Calculated properties

1. Sb₂S₂Te (space group R3̄m): rev-vdW-DF2 heat of formation -0.21 eV atom⁻¹
2. TaB (space group Cmcm): DFT (LDA) density of electronic states g(E) within roughly 0.2 eV on either side of the Fermi level 0.216 states/eV per atom, mean carrier speed at the Fermi energy 6.455 10⁵ m/s
3. La₂NiPtSi₂ (space group Pc): DFT-r2SCAN average distance between Ni and its 3 nearest neighbours 2.342 Å, average distance between Pt and its 3 nearest neighbours 2.486 Å
4. CoB₂ (space group P6₃/mmc): OFR2 volume per atom 7.7 Å3/atom
5. Tl₂HgSiSe₄ (space group I4̄2m): DFT-r2SCAN calculated bandgap energy 0.41 eV
6. rock-salt SrO (space group Fm3̄m), biaxially strained by -2.4% in the (110) plane: HSE12s calculated direct gap Eg,dir 4.993 eV [lab value: unstrained SrO (NaCl type, Fm-3m): smallest direct gap = 5.79 eV (single crystal, 2 K, direct gap at X point)]
7. CaCd₂Sb₂ (space group P3̄m1): PET-OMAD-S (machine-learned potential) bulk modulus K 44 GPa
8. In₄AsSb₃ (space group R3m): DFT (LDA) heat of formation -0.12 eV atom⁻¹
9. Rh3AgGa2 (space group P2/m): optPBE-vdW calculated bandgap energy 0.00 eV
10. Hf₃NbC₄ (space group P4/mmm), in the Hf₃ZrC₄ lattice: DFT-PBEsol ab-plane electron-phonon resistivity at 300 K 26.60 μΩ-cm, c-axis ρe-ph at 300 K 18.67 μΩ-cm, λe-ph 0.504, electronic mean free path ℓ at 300 K 7.204 nm
11. BaLuPd₂P₂ (space group P3̄m1): DFT-r2SCAN ab-plane electron-phonon resistivity at 300 K 14.43 μΩ-cm, c-axis ρe-ph at 300 K 1190 μΩ-cm, λe-ph 0.285, electronic mean free path ℓ at 300 K 12.35 nm
12. Y₅RuAl₄ (space group P4/mmm), in the Sc₅RuAl₄ lattice: DFT-r2SCAN mean nearest-neighbour (NN) spacing 2.879 Å, mean first-shell distance at the Y site 2.986 Å
13. Cu₃NiAl₈ (space group Pm3̄m): DFT-HSE06 volume per atom 15.7 Å3/atom
14. HgAlInSe4 (space group I-4): DFT-PBEsol heat of formation -0.55 eV atom⁻¹
15. SrInClBr₂ (space group P2₁/m), biaxially strained by +1.2% in the (001) plane: DFT-r2SCAN frequency of the lowest Γ-point optical mode (negative values denote imaginary frequencies) 27.73 cm^-1, average electronic part of the relative permittivity 3.503, orientationally averaged refractive index in the long-wavelength limit 1.872
16. Ga5As2Sb3 (space group Imm2): PET-OMAD-S (machine-learned potential) heat of formation -0.18 eV atom⁻¹